DFT results

With LDA, we obtain for monoclinic ordered Mo2As2.5P0.5 [Cm] (remark: doubtful: it includes the strain energy of another functional's geometry) an energy of mixing from Mo2P3 and Mo2As3 in the C2/m structure of -6.236 meV/atom.